First-principles data

transition-state theory on RPBE//r2SCAN+rVV10 predicts that the etch step *OH + *OH → *O + H2O(g) (H2O forming from OH and a neighbouring OH; once the site has reacted with 2 HF) on pristine tetragonal SrTiO3(001) with TiO2 termination (1.21 nm² cell) (remark: not checked against measurements; the initial surface may have a lower form; the products lie above the transition state) has a log10 of the barrier-crossing rate constant in s⁻¹ at 25 °C of 1.0, a log10 of the barrier-crossing rate constant in s⁻¹ at 250 °C of 6.1 and a log10 of the barrier-crossing rate constant in s⁻¹ at 600 °C of 8.7.

transition-state theory on RPBE//r2SCAN+rVV10 gives the reaction O-Co(C5H5)* + H2O + H2O → O-Co(OH)* + CpH + H2O (co-reactant's ligand exchange; following O-H* + CoCp2 → O-Co(C5H5)* + CpH; the grafted Co is bonded to one O and one OH of the surface) on α-cristobalite SiO2(101) with 4.9 single silanols per nm² (1.63 nm² cell) (remark: r2SCAN+rVV10 missed its lab check on barriers; a spin crossing wasn't calculated; the products lie above the transition state; the reference surface isn't in its lowest form; the reference surface relaxed to a lower form) a log10 of the surface reaction rate constant in s⁻¹, starting from the adsorbed state, at 100 °C of -3.5, a log10 of the surface reaction rate constant in s⁻¹, starting from the adsorbed state, at 200 °C of -0.5, a log10 of the surface reaction rate constant in s⁻¹, starting from the adsorbed state, at 300 °C of 1.5 and a log10 of the surface reaction rate constant in s⁻¹, starting from the adsorbed state, at 400 °C of 2.8.

transition-state theory on HSE06-D3(BJ)//r2SCAN+rVV10 gives the reaction H* + H* → H2(g) (recombinative desorption) at two neighbouring rebonded atoms at a step's foot (Si-H and Ge-H) on rebonded SB step model of otherwise clean Si(001)-(2 × 1) (4.73 nm² cell) (remark: r2SCAN+rVV10 missed its lab check on barriers; a structure isn't fully relaxed; the steps were kept buckled, though a level form with spins is lower in some methods) a log₁₀ of the first-order rate constant for barrier crossing at 400 °C, in s⁻¹ of 0.0, a log₁₀ of the first-order rate constant for barrier crossing at 600 °C, in s⁻¹ of 3.1, a log₁₀ of the first-order rate constant for barrier crossing at 800 °C, in s⁻¹ of 5.1 and a log₁₀ of the first-order rate constant for barrier crossing at 1000 °C, in s⁻¹ of 6.4.

transition-state theory on RPBE//r2SCAN+rVV10 predicts that the etch step *IrF4 + *F → IrF5(g) (the Ir is an adatom, and takes F from the terrace) on Ir(111) with a terrace F density of 8.8 per nm² (1.02 nm² cell) (remark: not checked against measurements; its electronic state is in doubt; the products lie above the transition state) has a log10 of the rate constant for crossing the barrier from the initial state, in s⁻¹, at 25 °C of 3.2, a log10 of the rate constant for crossing the barrier from the initial state, in s⁻¹, at 250 °C of 7.3 and a log10 of the rate constant for crossing the barrier from the initial state, in s⁻¹, at 600 °C of 9.5.

transition-state theory on HSE06-D3(BJ)//r2SCAN+rVV10 gives the reaction SiH3CH3(g) → SiH3* + CH3* (dissociative adsorption) at two bonded surface atoms (bare Si and bare Si) on Si(110) surface with its remaining dangling bonds terminated by H (1.25 nm² cell) (remark: r2SCAN+rVV10 missed its lab check on barriers) a log10 of the surface reaction rate constant in s⁻¹, starting from the adsorbed state, at 800 °C of 6.3 and a log10 of the surface reaction rate constant in s⁻¹, starting from the adsorbed state, at 1000 °C of 7.2.

transition-state theory on ωB97M-V//r2SCAN+rVV10 predicts that the reaction O-H* + AlCl3 → O-AlCl2* + HCl (first ligand exchange) on amorphous HfO2 with 6.7 OH per nm² (1.19 nm² cell) (remark: r2SCAN+rVV10 missed its lab check on barriers; a higher saddle may lie on the way; a more strongly bound state lies off this path; one patch of a glass that a learned potential made; the products lie above the transition state) has a log10 of the surface reaction rate constant in s⁻¹, starting from the adsorbed state, at 100 °C of 1.2, a log10 of the surface reaction rate constant in s⁻¹, starting from the adsorbed state, at 200 °C of 3.6, a log10 of the surface reaction rate constant in s⁻¹, starting from the adsorbed state, at 300 °C of 5.1 and a log10 of the surface reaction rate constant in s⁻¹, starting from the adsorbed state, at 400 °C of 6.2.

transition-state theory on r2SCAN+rVV10 predicts that the etch step (*N)SiF3 + HF(g) + HF(g) → *NH + HF(g) + SiF4(g) (HF breaking the last Si-N back bond, with a second HF as the proton's relay; once the site has reacted with 2 HF) on F/NH-terminated a-Si3N4 (4.3 F/nm², 4.3 NH/nm²) (at the Si that starts bonded to F at 1.57, F at 1.57, F at 1.58 and N at 1.68 Å, whose 1.68 Å bond breaks, 1.16 nm² cell) (remark: this method missed its lab check on barriers; a higher saddle may lie on the way; a lower adsorbed state, with the proton already passed, may exist; its edge-sharing tetrahedra may be unusually reactive; one patch of a glass that a learned potential made; one site of one small amorphous model; the reference surface relaxed to a lower form; the surface is metastable, as it has a lower form) has a log10 k (k in s⁻¹, reaction from the adsorbed state, 25 °C) of -4.3, a log10 k (k in s⁻¹, reaction from the adsorbed state, 250 °C) of 2.2 and a log10 k (k in s⁻¹, reaction from the adsorbed state, 600 °C) of 5.6.

transition-state theory on RPBE//r2SCAN+rVV10 gives the reaction P (second layer) + Ge (top layer) → P (top layer) + Ge (second layer) (direct exchange between the top two layers; the two bonded atoms swap places directly, with no adatom or vacancy to help) on clean germanium (001) surface with a 2×1 reconstruction (2.56 nm² cell) (remark: not checked against measurements; its electronic state is in doubt) a log10 k (s⁻¹) for barrier crossing starting from an intermediate, 300 °C of 2.1, a log10 k (s⁻¹) for barrier crossing starting from an intermediate, 400 °C of 3.8 and a log10 k (s⁻¹) for barrier crossing starting from an intermediate, 500 °C of 5.0.

transition-state theory on RPBE//r2SCAN+rVV10 predicts that the reaction Si (adatom) + Ga (top layer) → Si (top layer) + Ga (adatom) (an adatom's exchange into the top layer) on clean GaN(11-20) (1.14 nm² cell) (remark: not checked against measurements; its electronic state is in doubt) has a log₁₀ of the first-order rate constant for barrier crossing at 700 °C, in s⁻¹ of 8.5, a log₁₀ of the first-order rate constant for barrier crossing at 900 °C, in s⁻¹ of 9.3 and a log₁₀ of the first-order rate constant for barrier crossing at 1100 °C, in s⁻¹ of 9.8.

transition-state theory on HSE06-D3(BJ)//r2SCAN+rVV10 predicts that the reaction HfCl3* → HfCl2* + Cl* (further dissociation; following HfCl4 → HfCl3* + Cl*; the grafted Hf is bonded to three O of the surface) on bare (0001)-oriented α-Al2O3 substrate (1.37 nm² cell) (remark: not checked against measurements; a lower path may exist) has a log10(k/s⁻¹) from the start of the reaction path at 100 °C of -22.9, a log10(k/s⁻¹) from the start of the reaction path at 200 °C of -15.3, a log10(k/s⁻¹) from the start of the reaction path at 300 °C of -10.4 and a log10(k/s⁻¹) from the start of the reaction path at 400 °C of -7.0.

transition-state theory on rev-vdW-DF2//r2SCAN+rVV10 gives the reaction SiMe3* → SiMe2* + Me* (further dissociation; following SiMe3(NMe2) → SiMe3* + NMe2*; the grafted Si is bonded to three Cu of the surface) on unpassivated Cu(111) surface (0.88 nm² cell) (remark: not checked against measurements) a log₁₀ of the first-order rate constant for barrier crossing at 100 °C, in s⁻¹ of -1.6, a log₁₀ of the first-order rate constant for barrier crossing at 200 °C, in s⁻¹ of 1.4, a log₁₀ of the first-order rate constant for barrier crossing at 300 °C, in s⁻¹ of 3.4 and a log₁₀ of the first-order rate constant for barrier crossing at 400 °C, in s⁻¹ of 4.9.

transition-state theory on HSE06-D3(BJ)//r2SCAN+rVV10 gives the ligand transfer O* + COCl2 → O-COCl* + Cl*, which hands Cl to a top Zn atom (originally bonded to 3 O) on bare wurtzite ZnO(10-10) (1.34 nm² cell) (remark: not checked against measurements) a log10 of the surface reaction rate constant in s⁻¹ at 150 °C, from the adsorbed state of 11.1, a log10 of the surface reaction rate constant in s⁻¹ at 250 °C, from the adsorbed state of 11.3 and a log10 of the surface reaction rate constant in s⁻¹ at 350 °C, from the adsorbed state of 11.4.

transition-state theory on rev-vdW-DF2//r2SCAN+rVV10 gives the reaction H* + H* → H2(g) (recombinative desorption) at two neighbouring top atoms (Ga-H and Ga-H) on H-covered GaN(0001) surface (H on three top atoms in four, 1.05 nm² cell) (remark: r2SCAN+rVV10 missed its lab check on barriers) a log₁₀ of the first-order rate constant for barrier crossing at 700 °C, in s⁻¹ of 2.1, a log₁₀ of the first-order rate constant for barrier crossing at 900 °C, in s⁻¹ of 4.2 and a log₁₀ of the first-order rate constant for barrier crossing at 1100 °C, in s⁻¹ of 5.8.

transition-state theory on r2SCAN+rVV10 predicts that the etch step *MoO2 + *O → MoO3(g) (the Mo is an adatom, and takes O from the terrace) on Mo(110) with 0.9 O per nm² on its terrace (1.12 nm² cell) (remark: not checked against measurements; the products lie above the transition state) has a log10 of the barrier-crossing rate constant in s⁻¹ at 25 °C of -4.8, a log10 of the barrier-crossing rate constant in s⁻¹ at 250 °C of 3.0 and a log10 of the barrier-crossing rate constant in s⁻¹ at 600 °C of 7.1.

transition-state theory on HSE06-D3(BJ)//r2SCAN+rVV10 predicts that the reaction As (adatom) + Si (top layer) → As (top layer) + Si (adatom) (an adatom's exchange into the top layer) on clean Si(001)-2×1, strained by −1.5% in its plane (2.29 nm² cell) (remark: not checked against measurements) has a log₁₀ of the first-order rate constant for barrier crossing at 400 °C, in s⁻¹ of 5.4, a log₁₀ of the first-order rate constant for barrier crossing at 600 °C, in s⁻¹ of 7.2, a log₁₀ of the first-order rate constant for barrier crossing at 800 °C, in s⁻¹ of 8.3 and a log₁₀ of the first-order rate constant for barrier crossing at 1000 °C, in s⁻¹ of 9.1.

transition-state theory on HSE06-D3(BJ)//r2SCAN+rVV10 gives the reaction H* + H* → H2(g) (recombinative desorption) at the two atoms of one dimer (Si-H and Si-H) on H-covered Si0.75Ge0.25(001)-2×1 (2.41 nm² cell) (remark: r2SCAN+rVV10 missed its lab check on barriers; one random arrangement of the alloy) a log₁₀ of the first-order rate constant for barrier crossing at 400 °C, in s⁻¹ of -5.8, a log₁₀ of the first-order rate constant for barrier crossing at 600 °C, in s⁻¹ of -1.4, a log₁₀ of the first-order rate constant for barrier crossing at 800 °C, in s⁻¹ of 1.4 and a log₁₀ of the first-order rate constant for barrier crossing at 1000 °C, in s⁻¹ of 3.3.

transition-state theory on HSE06-D3(BJ)//r2SCAN+rVV10 with a ωB97M-V cluster correction gives the reaction C2H5* → H* + C2H4(g) (β-hydride elimination; the group's β H atom goes to the Si atom that bore the alkyl) at two bonded surface atoms (Si-C2H5 and C-H) on 4H-SiC(11-20) that is otherwise covered with H (1.07 nm² cell) (remark: not checked against measurements) a log₁₀ of the first-order rate constant for barrier crossing at 1100 °C, in s⁻¹ of -3.3, a log₁₀ of the first-order rate constant for barrier crossing at 1350 °C, in s⁻¹ of -0.7 and a log₁₀ of the first-order rate constant for barrier crossing at 1600 °C, in s⁻¹ of 1.3.

transition-state theory on rev-vdW-DF2//r2SCAN+rVV10 predicts that the reaction AsH3(g) → AsH2* + H* (dissociative adsorption) at the two atoms of one dimer (bare Si and bare Si) on adsorbate-free Si(001)-(2×1) with one Sb atom immediately below the reaction site (2.36 nm² cell) (remark: r2SCAN+rVV10 missed its lab check on barriers; its electronic state is in doubt) has a log10 of the surface reaction rate constant in s⁻¹, starting from the adsorbed state, at 800 °C of 10.0 and a log10 of the surface reaction rate constant in s⁻¹, starting from the adsorbed state, at 1000 °C of 10.5.

transition-state theory on rev-vdW-DF2//r2SCAN+rVV10 gives the reaction O-InMe2* + H2O → O-InMe(OH)* + CH4 (co-reactant's ligand exchange; following O-H* + InMe3 → O-InMe2* + CH4; the grafted In is bonded to one O and one OH of the surface) on hydroxylated bixbyite In2O3(111), with 3.4 bridging OH per nm² (1.78 nm² cell) (remark: r2SCAN+rVV10 missed its lab check on barriers; a higher saddle may lie on the way; the barrier may be largely the molecule's release from another site) a log10 of the surface reaction rate constant in s⁻¹, starting from the adsorbed state, at 400 °C of 3.6.

transition-state theory on r2SCAN+rVV10 gives the ligand transfer F* + SiCl(CH3)3 → Cl* + SiF(CH3)3, which hands Cl to a top Zr atom (originally bonded to 6 F) on ZrF4 (β polymorph), (100) surface (1.54 nm² cell) (remark: this method missed its lab check on barriers; a lower path may exist) a log10 of the surface reaction rate constant in s⁻¹ at 150 °C, from the adsorbed state of 0.8, a log10 of the surface reaction rate constant in s⁻¹ at 250 °C, from the adsorbed state of 3.0 and a log10 of the surface reaction rate constant in s⁻¹ at 350 °C, from the adsorbed state of 4.6.

transition-state theory on HSE06-D3(BJ)//r2SCAN+rVV10 gives the etch step (*Ge)2(*GeH)GeF + HF(g) + NH3(g) → (*Ge)2GeF2 + *GeH2 + NH3(g) (HF breaking the Ge-Ge dimer bond, with NH3 as the proton's relay) on Ge(100)-(2×1), with one H on each dimer atom (1.28 nm² cell) (remark: r2SCAN+rVV10 missed its lab check on barriers) a log10 k (k in s⁻¹, reaction from the adsorbed state, 25 °C) of -1.3, a log10 k (k in s⁻¹, reaction from the adsorbed state, 250 °C) of 4.5 and a log10 k (k in s⁻¹, reaction from the adsorbed state, 600 °C) of 7.5.

transition-state theory on r2SCAN+rVV10 predicts that the etch step *WF5 + *F → WF6(g) (the W is an adatom, and takes F from the terrace) on W(110) with a terrace F density of 8.0 per nm² (1.13 nm² cell) (remark: not checked against measurements; a higher saddle may lie on the way; the products lie above the transition state) has a log10 of the barrier-crossing rate constant in s⁻¹ at 25 °C of -14.8, a log10 of the barrier-crossing rate constant in s⁻¹ at 250 °C of -3.2 and a log10 of the barrier-crossing rate constant in s⁻¹ at 600 °C of 3.0.

transition-state theory on r2SCAN+rVV10 predicts that the reaction O-GaCl2* + H2O → O-GaCl(OH)* + HCl (co-reactant's ligand exchange; following O-H* + GaCl3 → O-GaCl2* + HCl; the grafted Ga is bonded to one O and one OH of the surface) on OH-functionalized amorphous InGaZnO4 (6.9 groups/nm²) (1.16 nm² cell) (remark: this method missed its lab check on barriers; one patch of a glass that a learned potential made; the barrier may be largely the molecule's release from another site; the products lie above the transition state) has a base-10 logarithm of the forward reaction rate constant (s⁻¹) from the adsorbed complex at 400 °C of 5.4.

transition-state theory on r2SCAN+rVV10 gives the reaction H* + H* → H2(g) (recombinative desorption) at neighbouring atoms of two dimers in one row (Ge-H and Sn-H) on otherwise clean Ge(001)-2×1 (2.56 nm² cell) (remark: this method missed its lab check on barriers) a log₁₀ of the first-order rate constant for barrier crossing at 300 °C, in s⁻¹ of 2.9, a log₁₀ of the first-order rate constant for barrier crossing at 400 °C, in s⁻¹ of 4.5 and a log₁₀ of the first-order rate constant for barrier crossing at 500 °C, in s⁻¹ of 5.6.